First-principles data

Task: estimate the r2SCAN+rVV10 result for RbUSe2 (P63/mmc).
Answer: density of states at the Fermi level with spin-orbit coupling 0.20 per eV per atom

Task: estimate the r2SCAN meta-GGA result for IrRu₂V (Ama2, #40).
Answer: density of states at the Fermi level with spin-orbit coupling 0.95 per eV per atom and SOC-corrected cohesive energy 6.10 eV atom⁻¹

Q: What does r2SCAN meta-GGA give for ordered BaAu₂Sn₀.₅Ge₁.₅ (P4̄m2, #115)?
A: The density of states at the Fermi level with spin-orbit coupling is 0.41 per eV per atom.

Task: estimate the r2SCAN meta-GGA result for Cr4SbSe8 (R-3m).
Answer: density of states at the Fermi level with spin-orbit coupling 0.41 per eV per atom

Q: What does r2SCAN meta-GGA give for SnAlAg₂S₄ (I4̄, #82)?
A: The density of states at the Fermi level with spin-orbit coupling is 0.16 per eV per atom.

Q: What does r2SCAN meta-GGA give for Ta₃Zr₂Si₄ (P2₁/c, #14)?
A: The density of states at the Fermi level with spin-orbit coupling is 0.31 per eV per atom and the SOC-corrected cohesive energy is 6.68 eV atom⁻¹.

Task: estimate the r2SCAN meta-GGA result for InPt₃Mg₂ (Cmmm, #65).
Answer: density of states at the Fermi level with spin-orbit coupling 0.20 per eV per atom

Q: What does r2SCAN meta-GGA give for V6Mo5Pt (Immm)?
A: The density of states at the Fermi level with spin-orbit coupling is 0.49 per eV per atom.

Q: What does r2SCAN meta-GGA give for YbNiIr (Imma)?
A: The density of states at the Fermi level with spin-orbit coupling is 2.83 per eV per atom.

Task: estimate the r2SCAN meta-GGA result for Pt₄Fe₅ (I4/mmm, #139).
Answer: density of states at the Fermi level with spin-orbit coupling 0.64 per eV per atom and SOC-corrected cohesive energy 5.08 eV atom⁻¹

Task: estimate the r2SCAN meta-GGA result for ordered RbAlSn₀.₅Si₀.₅ (P4mm, #99).
Answer: density of states at the Fermi level with spin-orbit coupling 0.14 per eV per atom

Task: estimate the r2SCAN meta-GGA result for Ir₅RuV₂ (Amm2, #38).
Answer: density of states at the Fermi level with spin-orbit coupling 0.49 per eV per atom and SOC-corrected cohesive energy 6.42 eV atom⁻¹

Q: What does r2SCAN meta-GGA give for Ir₁₂Hf₃Sc (P4/mmm, #123)?
A: The density of states at the Fermi level with spin-orbit coupling is 0.82 per eV per atom and the SOC-corrected cohesive energy is 6.96 eV atom⁻¹.

Q: What does r2SCAN meta-GGA give for Ag₂IrBa₄ (C2/m, #12)?
A: The density of states at the Fermi level with spin-orbit coupling is 0.50 per eV per atom.

Q: What does r2SCAN meta-GGA give for B2 ScIr (Pm-3m)?
A: The density of states at the Fermi level with spin-orbit coupling is 0.16 per eV per atom and the SOC-corrected cohesive energy is 6.30 eV atom⁻¹.

Task: estimate the r2SCAN meta-GGA result for NbV2W2 (R-3m).
Answer: density of states at the Fermi level with spin-orbit coupling 1.05 per eV per atom and SOC-corrected cohesive energy 6.17 eV atom⁻¹